First-principles data

[binary-encounter-Bethe (BEB) theory on Hartree-Fock orbitals with an ωB97M-V threshold] gaseous MoO, name: molybdenum monoxide (remark: not checked against measurements): total electron-impact ionization cross section at 8 eV = 0.0891 Å², total electron-impact ionization cross section at 10 eV = 0.646 Å², total electron-impact ionization cross section at 12 eV = 1.21 Å²